The (0001) surface of Mg$_{3}$Bi$_{2}$ (trimagnesium dibismuthide) (R$\bar{3}$c, no. 167) (11.5 Å film) was studied in MS-PBEl, where its ionisation energy equals 5.06 eV.
The (110) surface of ScTiIrNi (F$\bar{4}$3m, no. 216) (4.4 Å film) was studied in r2SCAN, where its surface formation energy equals 1.51 J/m2.
Within rev-vdW-DF2, ZrHf$_{2}$S$_{6}$ (P$\bar{3}$1m, no. 162) is found to have an atomic volume of 22.1 Å³ per atom.
Within optPBE-vdW, HfTiGe (I4/mmm, no. 139) (remark: doubtful: it includes the strain energy of another functional's geometry) is found to have a formation energy of -0.64 eV atom⁻¹.
Within HSE06@PBE, the (001) surface of SnO2 (Fd-3m) (4.5 Å film) is found to have a calculated E$_{g}$^dir of 2.827 eV. Measurements on SnO2 (P42/mnm) find a band gap of 3.5 eV (n-type electrode).
P substituting for O in KO$_{2}$Cl (Cmcm, no. 63) (12.5% P) was studied in PBEsol, where its total magnetization of the cell equals 1 μB and its maximum atom-resolved spin moment equals 0.283 μB.
Within HSE06+D3, ordered InSe$_{0.75}$S$_{0.25}$ (Pm, no. 6) is found to have an avg. interlayer spacing of 8.501 Å.
PtAu$_{4}$Ag$_{4}$ (I4/mmm, no. 139) was studied in EAM (force field), where its atomic volume equals 16.5 Å³ per atom.